At the MS2 level, a 4H-Ag(0001) slab (16.3 Å thick film) shows an electronic density of states near the Fermi level (within about 0.2 eV) of 0.293 states/eV per atom.
According to DFT (LDA), Na2CaV4O12 (space group No. 125) (remark: doubtful: it includes the strain energy of another functional's geometry) has a formation energy per atom of -2.71 eV per atom.
According to vdW-DF-C09, CoNiSi4 (space group No. 166) (remark: doubtful: it includes the strain energy of another functional's geometry) has a formation energy per atom of -0.47 eV per atom.
According to DFT-PBEsol, the (100) surface of TaMoN (space group P4/nmm) (4.6 Å film) has an electronic density of states near the Fermi level (within about 0.2 eV) of 0.710 states/eV per atom.
According to DFT-PBE, a slab cut parallel to the (100) plane of TiO2 (≈9 Å thick, O → S substitution at the outermost O sites) has a calculated energy gap of 0.17 eV.
According to DFT (LDA), gamma-TaNO (remark: doubtful: it includes the strain energy of another functional's geometry) has a formation energy per atom of -2.41 eV per atom.
At the WC level, a WGe2(001) slab (space group No. 139) (12.3 Å thick film) shows a calculated energy gap of 0.00 eV.
According to WC, a TaNb2C3(001) slab (space group No. 71) (19.0 Å thick film) has a calculated energy gap of 0.00 eV.